DFT results

1. MnFe$_4$B$_2$P [I4/mcm], -1.5% equibiaxial strain in (100): DFT-LDA theoretical energy gap 0.00 eV